Formula, Symmetry, Method, Remark, "E_mix (ref. WTe2 and WS2, both Pmn21) [meV per atom]"
W4Te3S5, Pm, PET-MAD-S 1.6 (machine-learned potential), doubtful: it includes the strain energy of another functional's geometry, -13.98